With DFT-r2SCAN, we obtain for an O atom (bonded to 2 In and 1 Ga; 3.87 Å from the defect) at an O vacancy (charge +2; the missing O was bonded to 4 In; nearest metals In at 2.2 Å, In at 2.4 Å, In at 2.7 Å, In at 2.8 Å and In at 3.5 Å) in a-InGaZnO (In:Ga:Zn = 10:1:1) (remark: such values missed their lab check; a learned potential made the glass) a ¹⁷O quadrupole coupling constant (C_Q) of -2.95 MHz and an EFG asymmetry parameter η of 0.78.
With HISS, we obtain for a regular Si-Si bond with added H near the interface of SiO2 on relaxed Si0.5Ge0.5(001) (0.7 Å into the Si0.5Ge0.5 from interface 2) (remark: one site in one model; not checked against measurements) an energy of reaction for passivation, with the atomic chemical potential fixed by H2 molecules and EF at the centre of the Si0.5Ge0.5 band gap (negative if energy is released) of 0.96 eV.
With RPBE-D3//r2SCAN+rVV10, we obtain for CO adsorbed on GaN(10-10), with one NH2 on each top Ga and one H on each top N (coverage 1.01 per nm², intact) (remark: not checked against measurements; at best metastable, as a reacted form is lower in r2SCAN+rVV10) an adsorption energy, defined as E(adsorbate/surface) − E(surface) − E(free adsorbate) of -0.20 eV.
Calculations on a surface Si atom (bonded to H and 2 N, and to O of the adsorbate; 0.1 Å below the adsorbate-free surface's top heavy atom) beside reacted O3 (split into OH (with H from the slab, on Si), O (on Si) and O (on N)) on β-Si3N4(0001) with 6.0 Si-H and 6.0 NH per nm² (surface coverage 0.67 nm⁻²) with HSE06 ΔSCF on r2SCAN+rVV10 geometries (remark: its lab check passed, but had no case like this; other products may be lower) yield a BE(Si 2p3/2) relative to E_vac of the surface prior to adsorption (single-line experimental calibration) of 104.63 eV and a ΔBE(Si 2p3/2) vs. the substrate peak of -0.98 eV.
Calculations on an In atom (bonded to 5 O; 2.62 Å from the defect) at interstitial H (charge +1; as a hydroxyl; nearest metals Zn at 2.4 Å, In at 2.6 Å, In at 2.7 Å, In at 2.8 Å and In at 3.4 Å) in amorphous In-Ga-Zn oxide (In:Ga:Zn = 3:1:1) with HSE06 on r2SCAN geometries (remark: such values missed their lab check, which had only other elements; a learned potential made the glass) yield a ¹¹⁵In quadrupolar coupling constant C_Q of -288 MHz.
Calculations on the dissociation of adsorbed Ta(CH3)3(NH)Cl2 to adsorbed Ta(CH3)3Cl2 and NH on N-terminated ε-TaN(10-11) with r2SCAN+rVV10//rev-vdW-DF2 (remark: this method puts whole depositions too far uphill) yield a reaction energy with each species adsorbed separately of -1.11 eV.
Calculations on an O atom (bonded to 2 In and 2 Zn; 3.96 Å from the defect) at an O vacancy with two H 4.1 and 4.2 Å away (charge 0; as two H on metals; the missing O was bonded to 4 In; the metals nearest to the vacant site are In at 2.3 Å, In at 2.6 Å, In at 2.6 Å, In at 2.8 Å and Zn at 3.0 Å) in amorphous InZnO_x (In/Zn = 1/2) with HSE06 on r2SCAN geometries (remark: such values missed their lab check; a learned potential made the glass) yield a ¹⁷O quadrupole coupling constant (C_Q) of -2.49 MHz.
Calculations on Zn replacing Al neighboring Zn replacing Al in AlN (charge 0, spin 1, about Cs symmetry, nucleus: Al with 4 N at 1.87 to 1.90 Å, 4.38 Å from the atom with the most spin, mean of 2 alike) with DFT-HSE06 (remark: sensitive to the k-mesh; the isotropic part lacks core polarization) yield a ²⁷Al principal hyperfine constant Aii (smallest in magnitude) of -11.2 MHz, a ²⁷Al principal hyperfine constant Aii (middle in magnitude) of -12.7 MHz and a principal ²⁷Al hyperfine coupling of largest magnitude of -13.0 MHz.
Calculations on Sb replacing B in zinc blende BP [F-43m] (charge state +2) with r2SCAN + T-matrix (remark: not checked against measurements) yield a frequency of the lowest phonon-scattering resonance, sharp or broad, determined from scattering phase shifts of 3.9 THz.
Calculations on a Pd interstitial defect in bixbyite Sc2O3 (μi = μi(pure element) for every species) with DFT-HSE06 (remark: a lower state may be missing; a hybrid suits this metal reservoir poorly; not checked against measurements) yield a formation energy (charge 0, Fermi level at VBM) of 4.52 eV.
Calculations on the reaction 5 Ti(CH3)2Cp2(g) + 13 Si2H6(g) → Ti5Si3(s) + 10 cyclo[CH(SiH3)CHCHCHCH](g) + 5 C2H4(g) + 3 H2(g) + 13 SiH4(g) with ωB97M-V with measured sublimation enthalpies and rev-vdW-DF2's formation energy of the solid (remark: this method missed its lab check) yield an enthalpy change of the reaction at 298 K of 2.09 eV.
Calculations on gaseous BeF (name: beryllium monofluoride) with G0W0@ωB97X-D3(BJ)//ωB97X-D3(BJ) (remark: not checked against measurements) yield a binding energy of occupied level 1 counted down from the HOMO, degenerate levels counted once of 9.1 eV, a binding energy of occupied level 2 counted down from the HOMO, degenerate levels counted once of 15.5 eV, a binding energy of occupied level 3 counted down from the HOMO, degenerate levels counted once of 17.1 eV and a binding energy of occupied level 4 counted down from the HOMO, degenerate levels counted once of 36.6 eV.
Calculations on Mn replacing Ni at the coincidence interface between NiAl(110) and Ru(0001) (interfacial solute density of one atom per 0.93 nm², 8:15 surface cells in coincidence at 30°, ruthenium layer strained by -0.2% and -2.2%) with DFT-r2SCAN (remark: not checked against measurements; an idealized interface, with no sites tried inside the Ru; the conductor would break within itself first) yield a fracture-surface segregation energy of a substitutional solute relative to bulk NiAl, solute on the NiAl side (negative if bound) of -0.62 eV.
Calculations on the removal of one surface atom as RuF5(g) on F-covered Ru(10-10) at a coverage of 6.5 F atoms/nm², starting from the clean surface (periodic surface cell, 0.92 nm² in area) with RPBE//r2SCAN+rVV10 (remark: not checked against measurements; an upper bound; its electronic state is in doubt; r2SCAN+rVV10's magnetism here may be an artefact) yield a lowest removal energy found among the sites, with any ligands supplied by the surface of 6.08 eV.
With harmonic transition-state theory on RPBE//rev-vdW-DF2, we obtain for the decomposition of surface-bound CH3OH to surface-bound CH2OH and H on Mo(110) with 2.9 coadsorbed (CH3)3CN per nm² (slab area 1.75 × 10⁻¹⁴ cm² per cell) a log10 of the reverse reaction rate per site in s⁻¹ at unit coverages and 300 °C of 1.2 and a log10(sr) at 300 °C, with sr the reactive sticking coefficient without blocking by the layer of -16.2.
With rev-vdW-DF2, we obtain for solid In2(C5H10N)2(Me)4 (C5H10N has SMILES [NH-]C1CCCC1) (molecular crystal, space group P21, hypothetical packing copied from the Al analogue) (remark: this method missed its lab check on differences between like compounds; melting and decomposition are ignored; this method overstates metal-organics' vapor pressures, on average over tenfold; the real compound may be bridged, and far less volatile; this functional's sublimation energies depend on the pseudopotentials) a decadic logarithm of the saturation pressure p_sat in Pa at 25 °C of -2.3, a decadic logarithm of the saturation pressure p_sat in Pa at 50 °C of -0.6, a decadic logarithm of the saturation pressure p_sat in Pa at 100 °C of 2.0, a decadic logarithm of the saturation pressure p_sat in Pa at 150 °C of 4.0 and a temperature for a sublimation pressure of 1 Torr of 375 K.
With B2GP-PLYP-D3(BJ)//ωB97X-D3(BJ), we obtain for the gas-phase ion-pair formation e⁻ + CoH(cod) → CoH⁻ + cod⁺ + e⁻ (cod: 1,5-cyclooctadiene) (remark: not checked against measurements; a ground state's spin is unsure; spin-contaminated; an electronic state is unsure) a 0 K thermochemical threshold energy of 9.50 eV.
With optB88-vdW//rev-vdW-DF2, we obtain for Al(CH3)2* on Al/Co-terminated CoAl(110) precovered with 6.6 Cl*/nm² (slab area 0.91 × 10⁻¹⁴ cm² per cell) (remark: the same calculation in rev-vdW-DF2 missed its lab check on clean surfaces) a formation energy referenced to solid Al and gas-phase CH4 and H2 of -0.26 eV.
With transition-state theory on HSE06-D3(BJ)//r2SCAN+rVV10 with a CCSD(T) cluster correction, we obtain for the etch step (*Ge)SiH2F + HF(g) → *GeH + SiH2F2(g) (HF breaking the last Si-Ge back bond) on H-terminated Ge(111) (one H per surface Ge atom) (simulation box with 1.25 nm² in-plane area) (remark: r2SCAN+rVV10 missed its lab check on barriers) a log10 of the rate of passage through the TS in s⁻¹ per free site from the gas-phase reactant at 1 Torr and 25 °C of -20.9, a log10 of the rate of passage through the TS in s⁻¹ per free site from the gas-phase reactant at 1 Torr and 250 °C of -10.9, a log10 of the rate of passage through the TS in s⁻¹ per free site from the gas-phase reactant at 1 Torr and 600 °C of -5.5, a base-10 logarithm of the first-order rate constant in s⁻¹ for reaction of the adsorbed reactant at 25 °C of -15.3 and a base-10 logarithm of the first-order rate constant in s⁻¹ for reaction of the adsorbed reactant at 250 °C of -3.8.
With DFT-HSE06, we obtain for F on O's site next to Zr on La's site in hexagonal La2O3 [P-3m1] (charge +1, spin 1/2, on the O site with 6 La at a mean 2.73 Å, about C1 symmetry, nucleus: O with 1 Zr at 2.14 Å and 3 La at 2.31 to 2.37 Å, 2.14 Å from the atom with the most spin) (remark: the sign means little, as η is near 1) a ¹⁷O quadrupolar coupling constant CQ of 1.15 MHz and an EFG asymmetry parameter η of 0.99.
With RPBE//r2SCAN+rVV10, we obtain for the reaction 1/2 O2(g) → O(surface) on ZrN(100) + 1.2 O/nm² (adsorbed on the bare surface) (periodic surface cell, 0.84 nm² in area) (remark: not checked against measurements; a rebuilt layer, which a real surface needn't reach) an average reaction energy from zero to this coverage of -3.22 eV.
Calculations on near-interface Sc_Al in an a-Al2O3/a-InGa3Zn2O8 stack (5-coordinated site (all O) in amorphous InGa3Zn2O8, 0.1 Å away from interface 1) with HISS (remark: one site in one model; shallow levels aren't counted) yield a Fermi-level-independent charge state in the band gap of amorphous InGa3Zn2O8 of 0.00 e.
With r2SCAN with HSE06 band edges, we obtain for a Pd interstitial defect in ordered In0.125Al0.875N [Cm] (alloy with ordered site occupancies) (remark: a lower state may be missing) a zero-phonon line (ZPL) for electron capture at q = +1 of 2.86 eV, an E_rel (e⁻ capture at q = +1) of 0.84 eV, a mean energy of the phonons coupled to electron capture by a center of charge +1 of 60 meV, a classical ΔEb for nonradiative electron capture at charge +1 of 1.22 eV and a full width at half maximum of the emission band at room temperature for electron capture at charge +1 of 0.58 eV.
Calculations on Sc on Si's site next to vanadium (V, which isn't a vacancy) on Si's site in 4H-SiC [P63mc] (4H polytype, charge -1, spin 1/2, on the quasi-cubic site of Si and the quasi-cubic site of Si, about C1 symmetry, nucleus: Si with 4 C at 1.83 to 1.90 Å, 3.15 Å from the atom with the most spin) with r2SCAN on HSE06 geometries (remark: the isotropic part lacks core polarization) yield an A_iso(²⁹Si) of -32.5 MHz and a ²⁹Si anisotropic hyperfine parameter b (with A∥ = a + 2b) of -1.43 MHz.